Calculated properties

Ta2RhZn (space group P4mm) by DFT-r2SCAN -> energy of formation -0.32 eV/atom
HfFeP (space group Pnma, orthorhombic) by DFT-r2SCAN -> energy of formation -0.96 eV/atom
Nb2Fe3Co (space group R-3m, rhombohedral) by DFT-r2SCAN -> energy of formation -0.04 eV/atom
InTaF8 (space group P21/c) by r2SCAN+rVV10 -> energy of formation -3.21 eV/atom